Simulation summary

SG4 gives ScNiSn (P63mc) a computed band gap of 0.0 eV.
HSE06 hybrid DFT predicts that La3As2Bi (P-3m1) has a computed band gap of 0.0 eV.